With MACE-MPA-0+D3(BJ) (machine-learned potential), we obtain for SrSbO₃ in R3, #146 a cell volume per atom of 15.6 Å^3/atom. Calculations on KSrBr3 in Cmcm with HSE06 yield a formation enthalpy of -2.20 eV per atom. Calculations on a Mg substitutional on Ag (MgAg) (next to 12 Ag) in AuAg₇ in Fm3̄m, #225 (1 in every 28 substituted) with HSE06 yield a DOS near E_F (about ±0.4 eV) of 0.243 states/eV per atom. With HSE06, we obtain for a neutral Sn vacancy defect (VSn) in Zr₂Ni₂Sn in P4₂/mnm, #136 (40-atom supercell, elemental reference states) (remark: doubtful: it includes the strain energy of another functional's geometry) a defect formation energy of 3.77 eV. With HSE06, we obtain for an Au substitutional on Ag (AuAg) in Ag₂HgSe₂ in P1̄, #2 (1 in every 14 substituted) a calculated largest energy gap near the Fermi level of 1.431 eV and a calculated HOMO-LUMO energy gap ΔE_HL of 1.431 eV. With HSE06, we obtain for a Mo substitutional on Ti (MoTi) (next to 4 Ga and 8 Ti) in Ti₂Ga in Cmcm, #63 (1 in every 24 substituted) a ΔE_sub of -0.10 eV. Calculations on the (110) surface of CaScHf2N4 in Imma (9.1 Å film) with LDA yield a vacuum work function of 2.32 eV. Calculations on a slab cut parallel to the (111) plane of Y₂Ni₆B (thickness ≈ 9 Å, indices referred to the ordered cell, Er substituted for the outermost Y) with HSE06 yield a net magnetization of 0.36 Bohr magnetons per atom. With HISS, we obtain for a Ga substitutional on In (GaIn) (site 2 of 3) in Ba₂AgZn₃In₄ in C222, #21 (1 in every 12 substituted) a DOS near E_F (about ±0.4 eV) of 0.440 states/eV per atom. Calculations on the (110) surface of SnCoGe in F-43m (10.4 Å film) with r2SCAN (remark: doubtful: the k-mesh, or the interpolation on it, may be too coarse) yield a DOS near E_F (about ±0.2 eV) of 0.666 states/eV per atom. Calculations on a Si substitutional on Al (SiAl) (next to 6 Al, 3 Co, 2 Ni and 3 Ru) in RuCoNiAl₃ in P3m1, #156 (1 in every 18 substituted) with PET-OMAD-S (machine-learned potential) yield a ΔE_sub of 0.01 eV. Calculations on an In substitutional on Zn (InZn) in LaZnSi in P6₃/mmc, #194 (1 in every 12 substituted) with SG4 yield a DOS near E_F (about ±0.4 eV) of 0.586 states/eV per atom.